hexagonal NaAuTe (P6<sub>3</sub>/mmc, hexagonal), ε = +1% along [0001], all other strain components zero / DFT (PBE) / E(ε) − E(0) 0.123 meV/atom / uniaxial tensile stress (negative in compression) 0.243 GPa
rhombohedral ordered Mg<sub>0.5</sub>Cd<sub>0.5</sub>S (R3m, rhombohedral), (10-10) in-plane biaxial strain of -1.5% / MACE-MPA-0 (machine-learned potential) / E(ε) − E(0) 2.514 meV/atom / half-trace of the in-plane stress tensor (compression negative) -1.081 GPa